crystal & symmetry & functional & result \\
\hline
CaInAlS4 & Cmcm & B3LYP & calculated band gap 2.9 eV \\
LiKS & P6$_3$/mmc & DFT-r2SCAN & calculated smallest direct gap 3.376 eV \\
Au2CdGeSe2S2 & P1 & DFT-r2SCAN & hole mass (harmonic mean over directions) 0.597 m_e \\
Ba$_3$NP & P6$_3$/mmc & DFT-PBEsol & volume 28 Å³ per atom \\